DFT results

BaZn₂O₃ [Immm] by TASK → calculated VBM–CBM gap 2.89 eV
Mg5Y [Cmmm] by BEEF-vdW → V/N 24.5 Å³/atom
chromium(III) selenide (Cr₂Se₃) [P-31c], ε_biax = +2% in the (0001) plane by DFT (r2SCAN) → total magnetic moment per atom 1.20 μB/atom
LiNbPt2 [P4/mmm] by hybrid DFT (HSE06) (remark: doubtful: it includes the strain energy of another functional's geometry) → formation energy -0.73 eV per atom